DFT results

Formula & Symmetry & Theory & Remark & Result \\
\hline
Ca$_{16}$Cr$_{15}$NbO$_{48}$ & P$\bar{1}$, triclinic & r2SCAN+U & the magnetic order is undecided & maximum magnetic moment on an individual atom 2.18 μ_B; μ$_{0M}$ 0.10 T; energetic preference for ferromagnetism over the lowest-lying alternative ordering -8 meV per magnetic atom \\
Co3Ni & P63/mmc & r2SCAN meta-GGA & - & maximum magnetic moment on an individual atom 1.94 μ_B; μ$_{0M}$ 1.67 T; absolute value of the spin polarization at E$_{F}$ 48 %; energetic preference for ferromagnetism over the lowest-lying alternative ordering 122 meV per magnetic atom \\
Mn$_{2}$O(BO$_{3}$) & P2$_{1}$/c, monoclinic & HSE06 hybrid DFT & - & maximum magnetic moment on an individual atom 4.19 μ_B; μ$_{0M}$ 0.00 T; energetic preference for ferromagnetism over the lowest-lying alternative ordering -26 meV per magnetic atom \\
Ta$_{2}$VSe$_{6}$ & C2/m, monoclinic & r2SCAN+rVV10 & - & maximum magnetic moment on an individual atom 1.94 μ_B; μ$_{0M}$ 0.00 T; absolute value of the spin polarization at E$_{F}$ 0.00 %; energetic preference for ferromagnetism over the lowest-lying alternative ordering -98 meV per magnetic atom \\